First-principles data

DFT-LDA run on Ba2ZrSi2O8 in P4bm finished: ΔEf = -3.37 eV per atom
DFT (PBE) run on GaZnNi2(110) slab in P4/mmm, #123, 4.0 Å slab finished: N(E) within ~0.2 eV of EF = 0.682 states/eV per atom
PBE0@PBE run on SnAl2Zn3O8 in Cm, #8, neutral vacant O site (site 8 of 8), simulation box of 28 atoms finished: calculated largest eigenvalue gap in the neighborhood of the Fermi level = 3.140 eV, calculated gap between the highest occupied and lowest unoccupied levels = 3.140 eV
MACE-MPA-0 (machine-learned potential) run on Sn2PbBaO6 in Fm-3m, #225 finished: atomic volume = 14.3 Å^3/atom